At the HSE06-D3(BJ) on r²SCAN+rVV10 geometries level, one CO2 molecule on suspended monolayer 1H-MoS2 with a single-ring hole, three Mo and three S columns in top view removed (chemisorbed) (remark: one such state, which may not be the lowest) shows a calculated gap between the filled and empty levels at Γ (in a periodic sheet of 72 atoms) of 0.88 eV.